Relaxed structures from a DFT study of C on As's site at the Al core of the 90° Shockley partial in AlAs (F-43m)

They can include metastable forms and reference structures, such as a clean host or a free molecule. Learned potentials proposed many of the starting structures, and made any amorphous part.

The defect in the dipole's cell (Al288As287C, charge +1), relaxed in r2SCAN:
576
Lattice="19.6482 -19.728 0.0167 22.0094 19.728 -0.0284 0 0 16.0645" pbc="T T T"
As 10.991 -10.261 0.02
As 17.983 -10.266 0.008
Al 20.308 -9.45 0.007
As 20.344 -6.987 0.012
As 27.233 -7.009 0.008
Al 22.665 -6.164 0.008
Al 29.54 -6.217 0.028
Al 8.626 -6.109 0.014
Al 15.72 -6.14 0.003
As 15.847 -3.682 0.001
As 22.793 -3.7 0.008
As 29.604 -3.748 0.023
As 8.552 -3.634 0.007
Al 3.822 -2.87 0.005
Al 18.212 -2.866 0.008
Al 25.116 -2.87 -0.002
As 3.502 -0.414 0.019
As 18.556 -0.422 -0.005
Al 7.98 0.498 0.03
As 35.481 2.838 0.006
As 21.18 2.874 0
Al 23.513 3.711 -0.002
As 30.652 6.119 0.038
As 16.742 6.193 0.014
As 23.632 6.171 0.002
Al 19.039 6.997 0.005
Al 25.963 6.989 0.006
Al 32.99 6.975 0.002
As 12.159 9.43 -0.003
As 19.062 9.45 0.009
As 26.003 9.457 0
Al 14.46 10.217 0.033
Al 21.363 10.28 -0.002
Al 28.331 10.286 0.01
As 21.324 12.743 -0.008
As 28.313 12.759 -0.009
Al 16.72 13.483 -0.001
Al 23.631 13.567 -0.014
Al 30.633 3.635 0.099
As 14.432 12.665 0.078
Al 31.92 -3.019 0.233
Al 13.983 0.634 0.296
As 32.475 -0.608 0.744
Al 11.675 0.644 1.462
As 34.778 -0.614 1.746
As 10.966 2.973 1.84
As 12.262 -3.557 1.869
As 28.845 -0.473 1.947
Al 24.363 0.424 1.941
Al 6.559 3.766 1.926
Al 8.751 6.971 1.929
As 22.014 19.31 1.95
As 16.992 -16.837 2.004
Al 19.308 -16.011 2.005
As 19.186 -13.555 2.009
As 26.089 -13.524 1.979
Al 14.483 -12.753 2.018
Al 21.5 -12.736 2.006
As 14.477 -10.268 2.014
As 21.459 -10.278 2.011
As 28.354 -10.308 1.989
Al 23.769 -9.455 2.009
Al 30.658 -9.524 2.015
Al 9.829 -9.397 2.031
Al 16.817 -9.442 2.018
As 30.645 -7.09 2.021
As 16.856 -6.971 2.026
As 23.794 -6.997 2.014
As 9.845 -6.899 2.02
Al 19.197 -6.158 2.021
Al 26.103 -6.191 2.012
Al 12.193 -6.049 1.957
As 5.043 -3.667 2.018
As 19.328 -3.694 2.029
As 26.196 -3.727 2.008
Al 35.148 -3.047 2.017
Al 21.67 -2.862 2.013
Al 28.501 -2.935 2.022
Al 7.367 -2.785 2.045
Al 14.709 -2.811 1.998
As 22.008 -0.411 1.994
Al 4.671 0.435 2.026
Al 17.546 0.418 2.046
Al 39.335 0.438 1.951
As 4.286 2.879 1.968
As 17.729 2.877 1.995
As 24.685 2.875 1.996
Al 34.201 3.591 2.018
Al 20.042 3.705 2.006
Al 27.053 3.68 2.005
Al 13.239 3.796 1.967
As 34.153 6.089 2
As 13.299 6.234 2.006
As 20.171 6.163 2.013
As 27.139 6.15 2.009
Al 15.602 6.99 2.022
Al 22.481 6.997 2.011
Al 29.484 6.963 2.048
As 15.615 9.434 2.038
As 22.52 9.461 2.008
As 29.516 9.451 2.018
Al 17.909 10.254 2.019
Al 24.837 10.289 2.006
As 17.87 12.709 2.017
As 24.813 12.756 1.997
Al 20.158 13.549 2.001
Al 27.135 13.593 2.001
As 20.041 16.01 1.983
Al 22.328 16.852 1.975
Al 32.935 -6.309 2.127
As 15.276 -0.42 2.09
As 7.054 -0.331 2.129
As 31.766 2.785 2.154
As 32.891 -3.871 2.269
Al 31.076 0.414 2.479
As 11.808 -0.387 3.73
Al 11.198 -2.756 3.942
As 38.123 -0.419 3.901
Al 27.694 0.414 3.903
Al 35.741 0.423 3.879
Al 9.889 3.797 3.912
As 20.471 -16.846 4.006
Al 22.777 -16.021 3.999
As 15.685 -13.555 4.021
As 22.648 -13.568 4.011
Al 18.016 -12.734 4.018
Al 24.946 -12.744 4.004
As 10.993 -10.27 4.031
As 17.985 -10.271 4.022
As 24.897 -10.295 4.014
Al 20.311 -9.455 4.021
Al 27.205 -9.513 4.002
Al 13.317 -9.391 4.016
As 27.193 -7.07 4.016
As 20.345 -6.993 4.025
As 13.336 -6.898 4
Al 29.503 -6.342 4.028
Al 22.665 -6.168 4.022
Al 15.699 -6.117 4.034
Al 8.682 -6.01 4.029
As 29.491 -3.921 4.012
As 36.284 -3.77 4.047
As 22.785 -3.707 4.021
As 8.714 -3.491 4.027
Al 3.794 -2.872 4.011
Al 25.104 -2.886 4.015
Al 18.185 -2.848 4.035
As 3.451 -0.419 3.974
As 25.39 -0.427 3.986
Al 1.13 0.427 3.972
Al 20.91 0.422 4.039
As 28.206 2.839 4.036
As 14.32 2.87 3.97
As 21.188 2.876 4.013
As 35.462 2.866 4.005
As 7.591 3.016 3.976
Al 16.617 3.691 4.014
Al 23.522 3.707 4.006
Al 37.807 3.71 3.981
As 16.722 6.149 4.027
As 9.872 6.235 3.959
As 23.643 6.172 4.013
Al 12.17 7.019 4.009
Al 19.023 6.972 4.021
Al 25.973 6.998 4.014
Al 32.991 6.964 4.016
As 19.055 9.43 4.022
As 12.156 9.455 4.022
As 26.021 9.472 4.011
Al 21.355 10.268 4.016
Al 28.351 10.316 4.018
As 21.316 12.729 4.008
As 28.361 12.806 4.003
Al 16.723 13.5 4.033
Al 23.621 13.557 4.001
As 23.5 16.017 3.985
Al 18.881 16.854 3.98
As 15.8 -3.649 4.051
As 18.568 -0.405 4.099
Al 14.104 0.403 4.067
Al 30.618 3.628 4.15
As 30.647 6.111 4.08
Al 14.468 10.21 4.052
As 14.45 12.646 4.094
Al 8.071 0.62 4.24
Al 31.701 -3.044 4.271
As 31.183 -0.624 4.805
Al 10.372 0.625 5.409
As 28.873 -0.621 5.783
As 34.81 -0.477 5.92
Al 39.298 0.426 5.921
As 10.979 2.957 5.938
As 21.999 19.316 5.943
As 16.977 -16.845 6.017
Al 19.303 -16.02 6.019
As 19.18 -13.562 6.027
As 26.078 -13.523 6.031
Al 14.516 -12.709 6.03
Al 21.497 -12.746 6.025
As 21.456 -10.288 6.03
As 28.348 -10.28 6.022
As 14.49 -10.233 6.026
Al 23.766 -9.47 6.027
Al 30.656 -9.503 6.047
Al 9.827 -9.405 6.038
Al 16.829 -9.432 6.03
As 16.866 -6.969 6.032
As 23.782 -7.015 6.032
As 9.841 -6.91 6.032
Al 19.204 -6.156 6.034
Al 26.095 -6.235 6.032
Al 12.186 -6.053 6.031
As 26.161 -3.778 6.029
As 5.005 -3.706 6.011
As 19.333 -3.697 6.036
As 12.241 -3.564 6.04
Al 28.466 -3.043 6.01
Al 21.674 -2.866 6.032
Al 35.126 -2.943 6.036
Al 7.315 -2.814 6.008
As 6.739 -0.415 6.035
As 22.017 -0.416 6.047
Al 4.472 0.421 6.021
Al 24.34 0.436 6.015
As 4.237 2.879 6.008
As 17.733 2.868 6.032
As 24.662 2.885 6.026
Al 13.27 3.734 5.987
Al 20.049 3.693 6.025
Al 27.019 3.702 6.021
Al 34.28 3.702 6.048
Al 6.506 3.763 6.004
As 13.295 6.183 6.009
As 20.167 6.155 6.029
As 27.127 6.165 6.029
As 34.201 6.168 6.022
Al 8.731 7.007 5.98
Al 15.597 6.974 6.037
Al 22.479 6.985 6.022
As 22.516 9.448 6.022
As 29.509 9.461 6.032
Al 17.909 10.237 6.031
Al 24.832 10.271 6.018
As 17.876 12.689 6.029
As 24.798 12.735 6.008
Al 20.157 13.551 6.013
Al 27.116 13.564 6.003
As 20.036 16.016 5.992
Al 22.322 16.856 5.988
As 30.644 -7.064 6.057
Al 32.945 -6.298 6.114
Al 14.658 -2.788 6.077
Al 17.367 0.424 6.095
Al 29.471 6.981 6.064
As 15.611 9.421 6.057
As 32.909 -3.857 6.199
As 14.979 -0.343 6.221
As 31.946 2.838 6.172
Al 32.595 0.457 6.486
As 10.225 -0.375 7.717
Al 27.935 0.419 7.918
Al 35.963 0.401 7.883
As 20.46 -16.849 8.035
Al 22.765 -16.019 8.037
As 22.651 -13.563 8.038
As 15.686 -13.55 8.038
Al 18.016 -12.73 8.037
Al 24.946 -12.717 8.037
As 17.984 -10.266 8.04
As 24.913 -10.268 8.041
Al 20.309 -9.451 8.038
Al 27.229 -9.486 8.046
Al 13.32 -9.404 8.042
As 20.345 -6.988 8.043
As 27.238 -7.025 8.046
As 13.354 -6.919 8.033
Al 22.666 -6.166 8.04
Al 8.609 -6.131 8.038
Al 15.714 -6.137 8.045
As 36.277 -3.795 8.024
As 8.522 -3.669 8.026
As 15.836 -3.679 8.05
As 22.794 -3.701 8.039
Al 3.8 -2.88 8.022
Al 25.117 -2.872 8.028
Al 10.837 -2.76 7.953
As 3.403 -0.432 8.04
As 25.553 -0.423 7.959
As 38.269 -0.431 7.965
Al 1.076 0.42 8.017
Al 7.932 0.431 7.965
Al 20.87 0.423 8.037
As 35.482 2.837 8.037
As 7.652 2.888 7.986
As 21.168 2.874 8.047
As 28.238 2.86 8.006
As 14.39 3.014 8.028
Al 23.505 3.708 8.036
Al 37.808 3.715 8.01
Al 9.904 3.789 7.98
Al 16.675 3.757 8.044
As 9.867 6.22 7.989
As 16.748 6.198 8.049
As 23.627 6.167 8.037
Al 12.174 6.99 8.019
Al 19.045 6.999 8.04
Al 25.958 6.983 8.039
Al 32.99 6.976 8.033
As 12.16 9.427 8.027
As 25.996 9.448 8.032
As 19.063 9.451 8.043
Al 21.363 10.277 8.03
Al 28.324 10.272 8.04
As 21.318 12.738 8.024
As 28.298 12.74 8.02
Al 16.721 13.484 8.032
Al 23.623 13.558 8.015
As 23.502 16.019 7.999
Al 18.883 16.831 8.005
As 10.99 -10.26 8.051
Al 29.541 -6.222 8.06
As 29.606 -3.752 8.054
Al 18.202 -2.865 8.051
As 18.538 -0.419 8.069
Al 30.633 3.635 8.13
As 30.652 6.118 8.069
Al 14.461 10.22 8.066
As 14.431 12.667 8.11
Al 31.921 -3.021 8.266
Al 13.95 0.622 8.313
As 32.478 -0.609 8.775
Al 11.62 0.707 9.424
As 34.78 -0.615 9.779
As 16.987 -16.839 10.039
Al 19.302 -16.011 10.04
As 19.183 -13.555 10.044
As 26.094 -13.548 10.037
Al 14.482 -12.753 10.048
Al 21.496 -12.736 10.042
As 14.477 -10.268 10.046
As 21.459 -10.278 10.044
Al 23.768 -9.455 10.046
Al 30.657 -9.531 10.05
Al 16.818 -9.444 10.05
As 23.795 -6.998 10.046
As 9.843 -6.901 10.047
Al 26.105 -6.194 10.044
Al 12.178 -6.009 10.014
As 5.006 -3.698 10.044
As 26.199 -3.73 10.038
As 12.222 -3.491 9.952
Al 21.672 -2.864 10.044
Al 14.687 -2.81 10.044
As 28.849 -0.475 9.977
As 6.919 -0.42 10.024
As 22.011 -0.413 10.031
Al 4.547 0.425 10.021
Al 24.364 0.423 9.973
Al 39.322 0.435 9.995
As 4.285 2.879 10.033
As 24.685 2.874 10.03
As 10.958 3 10.034
Al 34.201 3.591 10.049
Al 6.571 3.74 9.999
Al 27.053 3.679 10.037
Al 13.236 3.816 10.012
As 27.138 6.149 10.042
As 34.152 6.089 10.032
Al 8.758 6.95 10.036
Al 22.474 6.99 10.046
As 22.512 9.453 10.042
Al 24.829 10.276 10.039
As 24.798 12.741 10.029
Al 20.155 13.546 10.034
Al 27.118 13.565 10.028
As 20.036 16.006 10.016
Al 22.321 16.847 10.008
As 21.995 19.305 10.005
As 28.356 -10.326 10.054
Al 9.83 -9.399 10.062
As 30.644 -7.095 10.054
As 16.858 -6.974 10.059
Al 19.199 -6.161 10.053
As 19.331 -3.699 10.061
Al 35.149 -3.049 10.05
Al 7.335 -2.873 10.063
Al 28.503 -2.936 10.053
Al 17.483 0.418 10.109
As 17.711 2.874 10.078
Al 20.031 3.698 10.061
As 13.295 6.249 10.052
As 20.163 6.157 10.051
Al 15.602 6.994 10.056
Al 29.484 6.961 10.081
As 15.613 9.436 10.071
As 29.515 9.449 10.05
Al 17.908 10.253 10.052
As 17.867 12.708 10.051
Al 32.934 -6.312 10.161
As 15.18 -0.408 10.163
As 31.766 2.785 10.185
As 32.891 -3.873 10.302
Al 31.079 0.414 10.51
As 38.118 -0.422 11.945
As 11.465 -0.2 11.858
Al 27.699 0.415 11.933
Al 35.738 0.421 11.915
As 20.461 -16.851 12.044
Al 22.76 -16.019 12.044
As 22.643 -13.568 12.049
Al 24.944 -12.748 12.05
As 24.895 -10.298 12.05
Al 27.201 -9.507 12.047
Al 13.316 -9.392 12.045
As 13.337 -6.895 12.029
As 29.491 -3.922 12.044
As 22.789 -3.708 12.05
As 8.692 -3.52 12.05
Al 3.789 -2.888 12.046
Al 25.107 -2.884 12.043
Al 11.128 -2.676 12.023
As 3.455 -0.43 12.033
As 25.398 -0.427 12.014
Al 1.125 0.423 12.022
As 35.458 2.864 12.037
Al 23.524 3.705 12.041
Al 37.802 3.707 12.013
As 9.894 6.127 12.049
As 23.641 6.169 12.047
Al 25.971 6.994 12.047
Al 32.991 6.964 12.048
As 26.017 9.468 12.044
As 21.311 12.724 12.042
As 28.352 12.797 12.034
Al 23.617 13.55 12.035
As 23.495 16.012 12.019
Al 18.879 16.85 12.015
As 15.682 -13.559 12.051
Al 18.012 -12.736 12.05
As 10.992 -10.269 12.064
As 17.985 -10.275 12.053
Al 20.309 -9.456 12.052
As 27.191 -7.065 12.052
As 20.347 -6.996 12.055
Al 29.503 -6.342 12.06
Al 22.665 -6.167 12.052
Al 15.703 -6.12 12.066
Al 8.677 -6.039 12.056
As 36.283 -3.774 12.081
As 15.803 -3.654 12.08
Al 18.188 -2.855 12.066
As 18.554 -0.412 12.129
Al 20.902 0.419 12.069
Al 13.952 0.457 12.096
Al 7.572 0.653 12.051
As 28.21 2.84 12.067
As 14.213 2.908 12.069
As 21.19 2.871 12.054
As 7.746 3.025 12.055
Al 16.548 3.689 12.08
As 16.703 6.143 12.065
As 30.648 6.112 12.113
Al 12.157 7.016 12.069
Al 19.01 6.965 12.057
As 19.047 9.423 12.056
As 12.149 9.451 12.058
Al 14.463 10.202 12.088
Al 21.348 10.262 12.05
Al 28.348 10.309 12.051
As 14.447 12.639 12.129
Al 16.72 13.495 12.068
Al 30.62 3.629 12.181
Al 31.701 -3.044 12.304
Al 10.149 3.67 12.314
As 31.185 -0.624 12.836
As 28.873 -0.62 13.815
Al 10.984 1.103 13.903
As 16.971 -16.847 14.05
As 5.013 -3.699 14.049
As 12.248 -3.555 14.046
Al 28.466 -3.042 14.041
Al 7.339 -2.864 14.036
As 34.806 -0.478 13.955
Al 4.543 0.427 14.043
Al 24.348 0.436 14.041
Al 39.303 0.426 13.961
As 4.253 2.876 14.033
C 11.015 3.038 14.005
Al 12.916 3.672 14.037
As 13.259 6.132 14.05
Al 8.758 7.001 14.028
As 24.803 12.74 14.042
Al 20.153 13.546 14.047
Al 27.123 13.565 14.04
As 20.037 16.013 14.026
Al 22.326 16.853 14.025
As 22.01 19.313 13.993
Al 19.294 -16.021 14.053
As 19.174 -13.563 14.06
As 26.097 -13.539 14.055
Al 14.516 -12.714 14.06
Al 21.489 -12.744 14.059
As 21.451 -10.286 14.062
As 28.349 -10.284 14.056
As 14.492 -10.242 14.05
Al 23.759 -9.464 14.056
Al 30.653 -9.5 14.084
Al 9.829 -9.404 14.073
Al 16.831 -9.437 14.06
As 30.643 -7.062 14.091
As 16.872 -6.975 14.06
As 23.779 -7.01 14.062
As 9.841 -6.907 14.067
Al 32.944 -6.299 14.147
Al 19.209 -6.161 14.063
Al 26.089 -6.223 14.062
Al 12.186 -6.055 14.054
As 26.159 -3.769 14.06
As 19.341 -3.704 14.062
Al 21.68 -2.869 14.061
Al 35.125 -2.944 14.07
Al 14.665 -2.783 14.1
As 6.9 -0.416 14.083
As 22.028 -0.421 14.066
Al 17.337 0.424 14.109
As 17.715 2.865 14.061
As 24.67 2.885 14.056
Al 6.526 3.74 14.063
Al 20.038 3.691 14.056
Al 27.025 3.703 14.053
Al 34.278 3.702 14.081
As 20.163 6.153 14.061
As 27.13 6.167 14.062
As 34.199 6.167 14.055
Al 15.561 6.939 14.075
Al 22.477 6.985 14.054
Al 29.472 6.983 14.097
As 15.595 9.395 14.091
As 22.516 9.449 14.055
As 29.51 9.464 14.066
Al 17.894 10.223 14.064
Al 24.833 10.274 14.052
As 17.871 12.679 14.063
As 32.908 -3.858 14.232
As 14.924 -0.331 14.215
As 31.945 2.838 14.205
Al 32.592 0.458 14.519
Al 10.107 3.68 15.685
As 10.266 -0.333 15.767
Al 35.962 0.402 15.915
Al 24.943 -12.712 16.049
As 13.365 -6.94 16.043
Al 10.883 -2.76 15.96
As 25.553 -0.421 15.991
As 38.267 -0.432 15.997
Al 1.137 0.422 16.043
Al 20.883 0.422 16.05
Al 27.936 0.42 15.951
As 7.76 2.938 15.998
As 28.239 2.86 16.039
As 14.317 3.03 15.992
Al 37.807 3.715 16.044
Al 16.618 3.754 16.049
As 9.892 6.137 15.993
Al 12.161 6.994 16.042
As 23.519 16.03 16.034
Al 18.884 16.831 16.038
As 20.46 -16.852 16.058
Al 22.76 -16.022 16.063
As 22.65 -13.564 16.061
As 15.685 -13.55 16.071
Al 18.014 -12.729 16.072
As 24.909 -10.262 16.061
Al 27.22 -9.465 16.062
Al 13.326 -9.418 16.064
As 36.278 -3.795 16.057
